DFT results

When the point defect Al(Zn) (site 1 of 3) in Mg2Zn5O7 [C2/m] (1 in every 15 substituted) is calculated with optB88-vdW (remark: doubtful: it includes the strain energy of another functional's geometry), the substitution energy is -1.92 eV.
We ran DFT (LDA) on the point defect Si(Ge) in Na2Ga2GeS6 [Fdd2] (1 in every 4 substituted) (remark: doubtful: it includes the strain energy of another functional's geometry) and found that its substitution energy is -1.06 eV.
When the point defect Nb(Sc) in Sc2Ir6B [Fm-3m] (1 in every 8 substituted) is calculated with DFT (PBEsol), the substitution energy is 0.11 eV.
We ran hybrid DFT (HSE06) on the point defect Sb(Ge) (next to 1 Ge and 3 Si) in ordered Ge1.5Si3.5C [P3m1] (1 in every 12 substituted) (remark: doubtful: it includes the strain energy of another functional's geometry) and found that its substitution energy is 1.22 eV.
When the point defect Nb(Ge) in double perovskite MgLa2GeO6 (1 in every 4 substituted) is calculated with hybrid DFT (HSE06), the substitution energy is -1.89 eV.
When the point defect Ti(Mg) in trirutile MgBi2O6 (1 in every 4 substituted) is calculated with DFT (r2SCAN), the substitution energy is -2.79 eV.
When the point defect Pb(Ti) in Ti2C [I41/amd] (1 in every 16 substituted) is calculated with DFT (r2SCAN), the substitution energy is 3.56 eV.
When the point defect As(O) (4-fold site) in Ca2SnO4 [Pbam] (1 in every 16 substituted) is calculated with DFT (r2SCAN), the substitution energy is 6.55 eV.
We ran PBEsol+D3 on the point defect Bi(As) (site 1 of 3) in Ga5PAs3Sb [R3m] (1 in every 12 substituted) (remark: doubtful: it includes the strain energy of another functional's geometry) and found that its substitution energy is 1.00 eV.
We ran r2SCAN+rVV10 on the point defect Nb(V) in Sc2VNi9 [P4/mmm] (1 in every 4 substituted) and found that its substitution energy is -0.21 eV.
We ran optB88-vdW on the point defect Bi(Pt) in fluorite-type PtAl2 [Fm-3m] (1 in every 16 substituted) (remark: doubtful: it includes the strain energy of another functional's geometry) and found that its substitution energy is 3.10 eV.
When the point defect Au(Pd) (12-fold site) in Pd5AgSi [P4/mmm] (1 in every 20 substituted) is calculated with TM (remark: doubtful: it includes the strain energy of another functional's geometry), the substitution energy is -0.16 eV.